{"compound": "ScNiAl3", "space_group": "P21/m", "method": "r2SCAN meta-GGA", "NN Ni–Al separation [Å]": 2.35, "NN Sc–Ni separation [Å]": 2.87}
{"compound": "VClF", "space_group": "C2/m", "method": "r2SCAN+U+rVV10", "NN V–F separation [Å]": 2.08, "NN V–Cl separation [Å]": 2.47}
{"compound": "InBa₂SbTe₅", "space_group": "Pnma", "method": "r2SCAN+rVV10", "NN In–Te separation [Å]": 2.77, "NN Sb–Te separation [Å]": 2.85, "NN Ba–Te separation [Å]": 3.45}
{"compound": "OsFr₃O₄", "space_group": "I4/mmm", "method": "r2SCAN meta-GGA", "NN Os–O separation [Å]": 1.84, "NN Fr–O separation [Å]": 3.09}